| crystal | space group | case | method | remark | surface energy [J/m2] |
|---|---|---|---|---|---|
| (10-10)-oriented Rb<sub>2</sub>CdSnCl<sub>6</sub> surface | #148 | t<sub>film</sub> = 4.4 Å | DFT (LDA) | doubtful: it includes the strain energy of another functional's geometry | 0.18 |